At the rev-vdW-DF2 level, a 6-layer stack of MoSe2 in AbA BcB AbA BcB AbA BcB stacking (sites lettered from the bottom, anions in capitals) (remark: not checked against measurements) shows a VBM relative to the vacuum level above of -5.240 eV and a CBM vs. vacuum (top surface) of -4.351 eV.

According to rev-vdW-DF2 with spin-orbit coupling, a bilayer of MoSSe (Se-Mo-S from the bottom) on MoSSe (S-Mo-Se from the bottom) in AbA CbC stacking (stacking notation starts at the bottom, capitals mark anions) (remark: not checked against measurements) has a vacuum-aligned VBM at Γ (upper-side vacuum) of -6.102 eV, a proportion of the valence-band-edge state localised in layer 1 from the bottom of 50 %, a proportion of the valence-band-edge state localised in layer 2 from the bottom of 50 %, a conduction band edge E_c at 0.55 of the Γ–K distance from the zone center, relative to the vacuum level on the upper side of -4.760 eV, a layer-resolved CBM weight (layer 1, numbered bottom to top) of 50 % and a layer-resolved CBM weight (layer 2, numbered bottom to top) of 50 %.

At the optB86b-vdW level, monolayer WS2 on a polar monolayer of CuInP2Se6 (2×2 on 1×1 cells, the polar layer strained to fit, the polar layer's dipole away from WS2, which lies on its side without the Cu) (remark: not checked against measurements) shows a VBM relative to the vacuum level above of -5.756 eV and a CBM vs. vacuum (top surface) of -4.721 eV.

According to optB86b-vdW, bilayer SnSe₂ stacked AbC AcB with one layer rotated in plane by 180° (with -4% biaxial strain applied, stacking notation starts at the bottom, capitals mark anions) (remark: not checked against measurements) has a VBM relative to the vacuum level above of -5.606 eV and a CBM vs. vacuum (top surface) of -5.281 eV.

According to optB86b-vdW, a 5-layer stack of WS2 in AbA CaC BcB AbA BaB stacking (stacking notation starts at the bottom, capitals mark anions) (remark: not checked against measurements) has a VBM relative to the vacuum level above of -5.246 eV and a CBM vs. vacuum (top surface) of -4.183 eV.

At the HSE06 on r2SCAN+rVV10 geometries level, a 5-layer stack of WSe2 in AbA CaC AbA BaB AcA stacking (stacking notation starts at the bottom, capitals mark anions) (remark: not checked against measurements) shows a vacuum-aligned VBM at Γ (upper-side vacuum) of -5.293 eV, a proportion of the valence-band-edge state localised in layer 1 from the bottom of 3 %, a proportion of the valence-band-edge state localised in layer 2 from the bottom of 18 %, a proportion of the valence-band-edge state localised in layer 3 from the bottom of 37 %, a proportion of the valence-band-edge state localised in layer 4 from the bottom of 33 % and a proportion of the valence-band-edge state localised in layer 5 from the bottom of 9 %.

At the rev-vdW-DF2 with spin-orbit coupling level, a Janus H-MoSTe monolayer (Te-Mo-S, S facing up) on a single MoSe₂ layer in AbA BaB registry (stacking listed bottom to top, anions in uppercase, layers strained to a common in-plane lattice constant) (remark: not checked against measurements) shows an E_VBM − E_vac (top-side vacuum, k at 0.06 of Γ→K) of -6.147 eV, a proportion of the valence-band-edge state localised in layer 1 from the bottom of 2 %, a proportion of the valence-band-edge state localised in layer 2 from the bottom of 98 %, a K-point conduction-band minimum (CBM) measured from the upper-surface vacuum level of -5.434 eV, a layer-resolved CBM weight (layer 1, numbered bottom to top) of 100 % and a layer-resolved CBM weight (layer 2, numbered bottom to top) of 0.00 %.

At the HSE06 on r2SCAN+rVV10 geometries level, a 3-layer stack of GaS in AbbA BccB CbbC stacking (sites lettered from the bottom, anions in capitals) (remark: not checked against measurements) shows a VBM vs. upper vacuum level (at 0.12 of Γ→M) of -6.357 eV, a proportion of the valence-band-edge state localised in layer 1 from the bottom of 25 %, a proportion of the valence-band-edge state localised in layer 2 from the bottom of 52 %, a proportion of the valence-band-edge state localised in layer 3 from the bottom of 24 %, a CBM at M vs. vacuum (top surface) of -3.712 eV and a layer-resolved CBM weight (layer 1, numbered bottom to top) of 15 %.